Crystal  Symmetry  Theory  Frequency of the lowest Γ-point optical mode (negative values denote imaginary frequencies) [cm^-1]
Hf<sub>6</sub>CdAg<sub>5</sub> intermetallic  Cmm2  DFT (PBEsol)  47.65